According to PBEsol+D3+SOC, BGaN2 (P-6m2) (at 4 GPa) has a calculated smallest direct gap of 1.785 eV. At the mBJ level, BiLaO6PbZr (R3) (remark: doubtful) shows a hole mass (harmonic mean over directions) of 2.886 m_e. At the SevenNet-l3i5 (machine-learned potential) level, Bi2CoHf3Zr3 (P-62m) shows a bulk modulus of 113 GPa. At the DFT-r2SCAN level, Au4Ni3 (I4/mmm) shows a magnetic moment of 0.18 μB per atom.